| Compound | Space group | Case | Functional | Remark | Result |
|---|---|---|---|---|---|
| monoclinic Ga₆Se₅S | Cm, No. 8 | 2D sheet, 1 layer | GLLB-SC | - | electron band mass 0.20 m_0 |
| cubic NbTiF₆ | Fm3̄m, No. 225 | neutral antisite Ti on the Nb sublattice (Ti_Nb), 32-atom cell | r²SCAN | - | average outward movement of the atoms coordinating the defect site -0.088 Å; maximum host-atom displacement 0.088 Å |
| delta-SrSiO₃ | - | - | r²SCAN | - | calculated maximum bandgap in the neighbourhood of the Fermi energy 5.149 eV; calculated E_gap (HOMO-LUMO) 5.149 eV |
| monoclinic Cu₅Co₂ (100) | C2/m, No. 12 | 4.1 Å film | DFT-LDA | - | D(E) averaged from about 0.2 eV below to about 0.2 eV above EF 0.790 states/eV per atom; DOS spin polarization near EF -57.03 %; largest local magnetic moment (spin contribution) 1.675 Bohr magnetons |
| cubic InNiPdY | F4̄3m, No. 216 | - | HSE | doubtful: it includes the strain energy of another functional's geometry | formation energy per atom -0.69 eV atom⁻¹ |
| orthorhombic Mo₃W₂V₃ (100) | Immm, No. 71 | 4.6 Å film | r2SCAN+SOC | - | D(E) averaged from about 0.2 eV below to about 0.2 eV above EF 1.150 states/eV per atom |
| hexagonal Pd₆BaSi₄ | P6̄m2, No. 187 | Ga dopant on a Si site (Ga_Si) (8-fold site), 1 in 12 | HSE | - | ΔE_sub -0.26 eV |
| kesterite SnCu₂MgSe₄ | - | As dopant on a Se site (As_Se), 1 in 16 | HSE | - | calculated maximum bandgap in the neighbourhood of the Fermi energy 0.695 eV; calculated E_gap (HOMO-LUMO) 0.000 eV |